Calculated properties

DFT (r2SCAN) run on Sc₃MgAg₄ intermetallic (P4/mmm, No. 123), (104) surface plane finished: E_surf = 1.18 J m⁻²
r2SCAN+rVV10 run on (221) Na₃SbTe₃ surface (P2₁3, No. 198) (remark: may be polar) finished: E_surf = 0.38 J m⁻²
r2SCAN+rVV10 run on (001) ZrTeS surface (P2₁/m, No. 11) finished: E_surf = 0.13 J m⁻²
r2SCAN+rVV10 run on AuSb (P63/mmc), (0001) surface finished: E_surf = 0.54 J m⁻²